With HSE06 hybrid DFT, we obtain for CaLiBi (I4/mmm, no. 139) a calculated VBM–CBM gap of 0.0 eV. With r2SCAN+D3(BJ), we obtain for WZ AlAs (remark: doubtful: it includes the strain energy of another functional's geometry) an energy difference ΔE with respect to the zincblende phase of 6.87 meV/atom. Calculations on NaInH4 (Cmcm) with DD-RSH-CAM yield a calculated VBM–CBM gap of 6.8 eV. With DD-r2SCANH, we obtain for MgTiRhGa (F$\bar{4}$3m, no. 216) a calculated VBM–CBM gap of 1.1 eV.